We ran AM05 on AgPtNi2Cd3Sn3 (Pm) (remark: doubtful: it includes the strain energy of another functional's geometry) and found that its energy of mixing from Pt2Ni2Cd3Sn3 and Ag2Ni2Cd3Sn3 in the Pm structure is 2.276 meV/atom.